DFT results

Task: estimate the r²SCAN+SOC result for a (110) slab of AgAuSn (F-43m) (d_slab = 6.8 Å).
Answer: electron work function 4.48 eV

Q: What does LDA give for AgBC4N4 (P-43m)?
A: The calculated largest energy gap near the Fermi level is 4.159 eV and the calculated HOMO-LUMO gap is 4.159 eV.